When the (001) surface of LaZnAl in C2/m (10.9 Å film) is calculated with LDA, the work function φ is 2.9 eV.
We ran BEEF-vdW on MoRhPt(110) in I4mm (9.7 Å thick film) and found that its work function φ is 5.0 eV.